1. SiSn (P6$_3$mc), +2% biaxial strain in the (0001) plane: MS-PBEl volume 28.4 Å³ per atom
2. AgF$_6$RbSi (P312): rSCAN calculated smallest direct gap 3.878 eV
3. Cd$_2$Pb$_2$Se$_5$Zn (R3m): optB86b-vdW (remark: doubtful: it includes the strain energy of another functional's geometry) formation energy -0.45 eV per atom
4. Ti2ZrMoN4 (P-6m2): rev-vdW-DF2 (remark: doubtful: it includes the strain energy of another functional's geometry) formation energy -1.40 eV per atom
5. Cu$_3$Ge (P6$_3$/mmc): hybrid DFT (HSE06) calculated band gap 0.00 eV
6. MnSbO2I (P21/m): hybrid DFT (HSE06) (remark: not the ground state) bulk modulus 31 GPa
7. Fe2Ni (Cmmm): DFT (PBEsol) (remark: without LO-TO splitting) highest zone-center phonon frequency 320 cm⁻¹
8. WMoRuPt (Ama2): SevenNet-0 (machine-learned potential) lowest optical phonon at the zone centre (negative if imaginary) 51.15 cm⁻¹